Simulation summary

compound	system	functional	remark	principal ⁹¹Zr hyperfine value (smallest in size) [MHz]	principal ⁹¹Zr hyperfine value (middle in size) [MHz]	principal ⁹¹Zr hyperfine value (largest in size) [MHz]
monoclinic ZrO2	vacancy–Cl defect pair (Va_O–Cl_O), charge 0, spin 1/2, on the O site with 3 Zr at a mean 2.09 Å and the O site with 3 Zr at a mean 2.09 Å, about C1 symmetry, nucleus: Zr with 6 O at 2.03 to 2.32 Å, 4.01 Å from the atom with the most spin	hybrid DFT (HSE06)	hardly checked against measurements for such a metal; much of the isotropic part may be the PAW potential's error; the isotropic part is numerically unsure by about 3 MHz; the orbital term is left out, and may be large; the isotropic part lacks core polarization	13.0	15.9	20.1